First-principles data

At the DFT (r2SCAN) level, trigonal U₂AsON (#156) shows a plasma frequency of 0.55 eV, a rms Fermi velocity of 0.93 ×10⁵ m/s, a resistivity times mean free path of 164 ×10⁻¹⁶ Ω m², a lowest plasma frequency of 0.52 eV, a highest plasma frequency of 0.57 eV and a resistivity times mean free path along best axis of 158 ×10⁻¹⁶ Ω m².

According to DFT (r2SCAN), Ca2PdCu3Ga4 (P-4m2) has a plasma frequency of 5.85 eV, a rms Fermi velocity of 7.54 ×10⁵ m/s, a resistivity times mean free path of 11.4 ×10⁻¹⁶ Ω m², a lowest plasma frequency of 4.14 eV, a highest plasma frequency of 6.53 eV and a resistivity times mean free path along best axis of 8.95 ×10⁻¹⁶ Ω m².

According to DFT (r2SCAN), orthorhombic Ti₂AuGa₃ (#44) has a plasma frequency of 1.90 eV, a rms Fermi velocity of 2.73 ×10⁵ m/s, a resistivity times mean free path of 41.0 ×10⁻¹⁶ Ω m², a lowest plasma frequency of 1.61 eV, a highest plasma frequency of 2.26 eV and a resistivity times mean free path along best axis of 29.7 ×10⁻¹⁶ Ω m².

According to DFT (r2SCAN), LaRu2SiAs (I4mm) has a plasma frequency of 3.98 eV, a rms Fermi velocity of 4.86 ×10⁵ m/s, a resistivity times mean free path of 16.6 ×10⁻¹⁶ Ω m², a lowest plasma frequency of 3.20 eV, a highest plasma frequency of 5.19 eV and a resistivity times mean free path along best axis of 10.2 ×10⁻¹⁶ Ω m².

At the DFT (r2SCAN) level, orthorhombic Sc₆CuAg₅ (#71) shows a plasma frequency of 4.73 eV, a rms Fermi velocity of 4.95 ×10⁵ m/s, a resistivity times mean free path of 11.4 ×10⁻¹⁶ Ω m², a lowest plasma frequency of 4.60 eV, a highest plasma frequency of 4.91 eV and a resistivity times mean free path along best axis of 10.6 ×10⁻¹⁶ Ω m².

According to DFT (r2SCAN), tetragonal Ru₄CuGa₅ (#123) has a plasma frequency of 5.42 eV, a rms Fermi velocity of 5.07 ×10⁵ m/s, a resistivity times mean free path of 10.3 ×10⁻¹⁶ Ω m², a lowest plasma frequency of 3.59 eV, a highest plasma frequency of 6.13 eV and a resistivity times mean free path along best axis of 7.98 ×10⁻¹⁶ Ω m².

According to r2SCAN+rVV10, monoclinic AgNbTe₂ (#8) has a plasma frequency of 1.66 eV, a rms Fermi velocity of 3.31 ×10⁵ m/s, a resistivity times mean free path of 64.8 ×10⁻¹⁶ Ω m², a lowest plasma frequency of 0.87 eV, a highest plasma frequency of 2.32 eV and a resistivity times mean free path along best axis of 38.6 ×10⁻¹⁶ Ω m².

According to DFT (r2SCAN), Mg4NbRh5 (P4/mmm) has a plasma frequency of 3.87 eV, a rms Fermi velocity of 4.48 ×10⁵ m/s, a resistivity times mean free path of 16.1 ×10⁻¹⁶ Ω m², a lowest plasma frequency of 3.14 eV, a highest plasma frequency of 4.18 eV and a resistivity times mean free path along best axis of 14.0 ×10⁻¹⁶ Ω m².

According to DFT (r2SCAN), triclinic Li₈Rh₄O₁₁ (#1) has a plasma frequency of 0.50 eV, a rms Fermi velocity of 0.63 ×10⁵ m/s, a resistivity times mean free path of 130 ×10⁻¹⁶ Ω m², a lowest plasma frequency of 0.32 eV, a highest plasma frequency of 0.66 eV and a resistivity times mean free path along best axis of 84.2 ×10⁻¹⁶ Ω m².

According to DFT (r2SCAN), Pd5As (C2/m) has a plasma frequency of 3.51 eV, a rms Fermi velocity of 3.83 ×10⁵ m/s, a resistivity times mean free path of 16.0 ×10⁻¹⁶ Ω m², a lowest plasma frequency of 3.34 eV, a highest plasma frequency of 3.72 eV and a resistivity times mean free path along best axis of 14.6 ×10⁻¹⁶ Ω m².

At the DFT (r2SCAN) level, orthorhombic AuCrSnSe₃ (#63) shows a plasma frequency of 1.38 eV, a rms Fermi velocity of 2.71 ×10⁵ m/s, a resistivity times mean free path of 76.9 ×10⁻¹⁶ Ω m², a lowest plasma frequency of 0.87 eV, a highest plasma frequency of 2.00 eV and a resistivity times mean free path along best axis of 41.7 ×10⁻¹⁶ Ω m².

According to DFT (r2SCAN), hexagonal Ti₂Pd₂GaAl (#187) has a plasma frequency of 2.62 eV, a rms Fermi velocity of 2.85 ×10⁵ m/s, a resistivity times mean free path of 22.6 ×10⁻¹⁶ Ω m², a lowest plasma frequency of 2.58 eV, a highest plasma frequency of 2.70 eV and a resistivity times mean free path along best axis of 19.9 ×10⁻¹⁶ Ω m².

At the DFT (r2SCAN) level, triclinic Nb₁₃In₂ (#2) shows a plasma frequency of 2.39 eV, a rms Fermi velocity of 2.09 ×10⁵ m/s, a resistivity times mean free path of 19.8 ×10⁻¹⁶ Ω m², a lowest plasma frequency of 2.33 eV, a highest plasma frequency of 2.43 eV and a resistivity times mean free path along best axis of 19.2 ×10⁻¹⁶ Ω m².

According to r2SCAN+rVV10, tetragonal LaGa₂Bi (#123) has a plasma frequency of 5.09 eV, a rms Fermi velocity of 8.44 ×10⁵ m/s, a resistivity times mean free path of 16.7 ×10⁻¹⁶ Ω m², a lowest plasma frequency of 4.97 eV, a highest plasma frequency of 5.31 eV and a resistivity times mean free path along best axis of 15.2 ×10⁻¹⁶ Ω m².

At the DFT (r2SCAN) level, Mg2In7 (P-31m) shows a plasma frequency of 7.57 eV, a rms Fermi velocity of 12.0 ×10⁵ m/s, a resistivity times mean free path of 10.8 ×10⁻¹⁶ Ω m², a lowest plasma frequency of 6.88 eV, a highest plasma frequency of 7.90 eV and a resistivity times mean free path along best axis of 10.2 ×10⁻¹⁶ Ω m².

According to DFT (r2SCAN), tetragonal BaPdSnSi₂ (#107) has a plasma frequency of 5.05 eV, a rms Fermi velocity of 8.13 ×10⁵ m/s, a resistivity times mean free path of 16.4 ×10⁻¹⁶ Ω m², a lowest plasma frequency of 3.86 eV, a highest plasma frequency of 5.55 eV and a resistivity times mean free path along best axis of 14.0 ×10⁻¹⁶ Ω m².

According to DFT (r2SCAN), orthorhombic ditungsten carbide (W₂C) (#58) has a plasma frequency of 6.25 eV, a rms Fermi velocity of 6.26 ×10⁵ m/s, a resistivity times mean free path of 8.39 ×10⁻¹⁶ Ω m², a lowest plasma frequency of 5.16 eV, a highest plasma frequency of 7.57 eV and a resistivity times mean free path along best axis of 5.96 ×10⁻¹⁶ Ω m².

According to DFT (r2SCAN), Ti6Pd5Al (Immm) has a plasma frequency of 3.64 eV, a rms Fermi velocity of 3.15 ×10⁵ m/s, a resistivity times mean free path of 12.6 ×10⁻¹⁶ Ω m², a lowest plasma frequency of 3.17 eV, a highest plasma frequency of 3.95 eV and a resistivity times mean free path along best axis of 11.3 ×10⁻¹⁶ Ω m².

At the DFT (r2SCAN) level, Sc2Ni3RhSi4 (P-4m2) shows a plasma frequency of 4.56 eV, a rms Fermi velocity of 5.35 ×10⁵ m/s, a resistivity times mean free path of 13.1 ×10⁻¹⁶ Ω m², a lowest plasma frequency of 4.12 eV, a highest plasma frequency of 4.76 eV and a resistivity times mean free path along best axis of 11.7 ×10⁻¹⁶ Ω m².

According to DFT (r2SCAN), monoclinic Mo₂N₃ (#8) has a plasma frequency of 0.83 eV, a rms Fermi velocity of 2.80 ×10⁵ m/s, a resistivity times mean free path of 221 ×10⁻¹⁶ Ω m², a lowest plasma frequency of 0.72 eV, a highest plasma frequency of 0.94 eV and a resistivity times mean free path along best axis of 171 ×10⁻¹⁶ Ω m².

At the DFT (r2SCAN) level, Zr2VGe2 (P4/mbm) shows a plasma frequency of 1.78 eV, a rms Fermi velocity of 1.95 ×10⁵ m/s, a resistivity times mean free path of 34.0 ×10⁻¹⁶ Ω m², a lowest plasma frequency of 1.69 eV, a highest plasma frequency of 1.82 eV and a resistivity times mean free path along best axis of 32.9 ×10⁻¹⁶ Ω m².

At the DFT (r2SCAN) level, orthorhombic Ti₂TaCo₃ (#74) shows a plasma frequency of 3.51 eV, a rms Fermi velocity of 3.29 ×10⁵ m/s, a resistivity times mean free path of 14.7 ×10⁻¹⁶ Ω m², a lowest plasma frequency of 3.47 eV, a highest plasma frequency of 3.59 eV and a resistivity times mean free path along best axis of 14.2 ×10⁻¹⁶ Ω m².

At the DFT (r2SCAN) level, Zr2Ni3AgAl2 (P3m1) shows a plasma frequency of 3.26 eV, a rms Fermi velocity of 4.50 ×10⁵ m/s, a resistivity times mean free path of 21.9 ×10⁻¹⁶ Ω m², a lowest plasma frequency of 1.59 eV, a highest plasma frequency of 3.83 eV and a resistivity times mean free path along best axis of 16.2 ×10⁻¹⁶ Ω m².

At the DFT (r2SCAN) level, orthorhombic Pd₅Cu₂Si (#55) shows a plasma frequency of 3.93 eV, a rms Fermi velocity of 4.48 ×10⁵ m/s, a resistivity times mean free path of 15.9 ×10⁻¹⁶ Ω m², a lowest plasma frequency of 3.55 eV, a highest plasma frequency of 4.27 eV and a resistivity times mean free path along best axis of 14.0 ×10⁻¹⁶ Ω m².